Computed values

We ran r2SCAN on orthorhombic Al$_5$Cu$_3$Y$_2$ in Ibam, no. 72 and found that its Y-4d N(E$_F$) per eV per Y atom is 0.67, its Cu-3d N(E$_F$) per eV per Cu atom is 0.081 and its Al-3p N(E$_F$) per eV per Al atom is 0.24.
We ran r2SCAN on tetragonal Al$_7$Ba$_2$Zn in P-4m2, no. 115 and found that its unscreened free-electron (Drude) plasma energy is 3.62 eV, its minimum unscreened plasma energy over polarizations is 1.81 eV, its lowest-energy plasmon is 11.85 eV, its solar energy absorption of an opaque layer is 41 %, its luminous transmittance of a 10 nm thick film is 14 % and its width of the photon-energy range with hyperbolic dispersion is 0.00 eV.